DFT results

With TASK, we obtain for orthorhombic HgZn3SeTe3 [Pmm2] (remark: doubtful) a reciprocal of the direction-averaged inverse hole effective mass of 0.458 m0. With HSE06 hybrid DFT, we obtain for tetragonal BSi2As [I-42d] a calculated energy band gap of 0.62 eV. Calculations on tetragonal CeCuOTe [P4/nmm] with PBEsol+SOC yield an electronic DOS in a window of about ±0.2 eV centered on the Fermi energy of 1.508 states/eV per atom, a maximum local spin moment of 0.849 Bohr magnetons and a maximum absolute local orbital moment of 0.843 Bohr magnetons. Calculations on monoclinic InBiSb2Se2Te4 [Pm] with rVV10 yield a Hill shear modulus of 13.54 GPa, a Hill Young's modulus EH of 36.12 GPa and a Voigt-Reuss-Hill Poisson ratio ν_VRH of 0.334. Calculations on Ca6SeTe2S3 [C2] with AM05 (remark: doubtful) yield an electron effective mass of 0.40 m0. Calculations on Al4N3P [P-43m] with DFT (PBEsol) yield a Hill shear modulus of 82.24 GPa, a Hill Young's modulus EH of 209.8 GPa, an elastic tensor component C11 of 224.5 GPa, an elastic tensor component C12 of 121.4 GPa, an elastic tensor component C44 of 112.5 GPa and a Voigt-Reuss-Hill Poisson ratio ν_VRH of 0.276. Calculations on monoclinic ScInS3 [P21/m] with r2SCAN meta-GGA yield an avg. 1NN shell distance (S site) of 2.563 Å. With MACE-MPA-0 (machine-learned potential), we obtain for rhombohedral K2RbBiF6 [R3] (+1% biaxial strain in the (11-20) plane) a volume per atom of 22.9 A^3/atom. Calculations on Ir2InAl [P4/mmm] with HSE06 hybrid DFT yield a ΔHf of -0.68 eV per atom. With r2SCAN+D3(BJ)-ATM, we obtain for titanium dioxide-II (remark: without LO-TO splitting) a highest-frequency Γ mode without LO–TO splitting of 828 cm^-1. As measured, TiO2 (rutile, P42/mnm) has a highest zone-centre phonon of 826 cm⁻¹ (B2g, highest Raman-active mode). Calculations on BaLu2O4 [Cmcm] with SCAN+rVV10 (remark: doubtful: it includes the strain energy of another functional's geometry) yield a ΔHf of -3.64 eV per atom. Calculations on orthorhombic PbLaAgSeTe2 [Cmcm] with WC (remark: doubtful: it includes the strain energy of another functional's geometry) yield a ΔHf of -0.86 eV per atom. Calculations on tetragonal K2MgI4 [I4/mmm] with r2SCAN meta-GGA yield a calculated energy band gap of 3.07 eV. Calculations on monoclinic Hf2ZrS2Se4 [C2/m] with HSE06+D3(BJ) (remark: doubtful) yield an electron effective mass of 0.48 m0. Calculations on hexagonal Au3Pd2In [P-6m2] with DFT-LDA yield a ΔHf of -0.13 eV per atom. Calculations on tetragonal K5AuO2Te [P4/mmm] with DFT (PBEsol) yield a θD^el of 198.3 K.